Calculated properties

Ag6Mg2Ca3 [Im-3m] by r²SCAN → field gradient Vzz (Ca) 1.46 ×10²¹ V/m², field gradient's asymmetry (Ca) 0.00, quadrupole coupling size (Ca) 1.45 MHz, highest NQR line (Ca) 0.310 MHz, field gradient Vzz (Mg) 1.67 ×10²¹ V/m², field gradient's asymmetry (Mg) 0.00
CuTiP2O8 [P21/m] by r²SCAN+U → field gradient Vzz (Cu) 18.1 ×10²¹ V/m², field gradient's asymmetry (Cu) 0.43, quadrupole coupling size (Cu) 96.1 MHz, highest NQR line (Cu) 49.5 MHz, field gradient Vzz (Ti) 6.31 ×10²¹ V/m², field gradient's asymmetry (Ti) 0.41
Sr3CaRh [C2/m] by r²SCAN → field gradient Vzz (Ca) -1.91 ×10²¹ V/m², field gradient's asymmetry (Ca) 0.41, quadrupole coupling size (Ca) 1.88 MHz, highest NQR line (Ca) 0.396 MHz, field gradient Vzz (Rh) -5.36 ×10²¹ V/m², field gradient's asymmetry (Rh) 0.12
Pt3La4Si [Pmm2] by r²SCAN → field gradient Vzz (Si) -2.59 ×10²¹ V/m², field gradient's asymmetry (Si) 0.38